r2SCAN (VASP, relaxed) gives the B-for-Si substitution in layer 4 of a-Ti0.50(Si,Ge)0.50/Si0.5Ge0.5 interface sample 3 (site 1, NN: 1 Ge + 3 Si) a segregation energy relative to the bulk of -0.193 eV, a change in electron Schottky barrier height of 0.603 eV and a ΔV (doped − undoped) of -16.5 Å³.
r²SCAN gives the As-doped a-Ti0.50(Si,Ge)0.50/Si0.5Ge0.5 contact stack (wide sample 3, dopant occupying Ge site 17 in the film, next to 5 Ti, 1 Ge and 3 Si) a ΔV (doped − undoped) of -0.0513 Å³, an energy retained once the dopant has been removed of 5e-05 eV and a magnitude of the residual volume change after removing the dopant of 0.12 Å³.